DFT results

Task: estimate the rev-vdW-DF2 result for adsorbed HfI2 on Hf/N-terminated HfN(100).
Answer: shortest bond from adsorbate Hf to surface N 2.09 Å, shortest bond from adsorbate Hf to surface Hf 3.11 Å, shortest bond from adsorbate I to surface Hf 3.04 Å and Hf-I bond length within the adsorbate 2.81 Å

Task: estimate the vdW-DF2 result for Hf(NMe2)4 adsorbed on bare TiN(100) (molecularly adsorbed at 0.86 per nm²).
Answer: shortest bond from adsorbate Hf to surface N 2.37 Å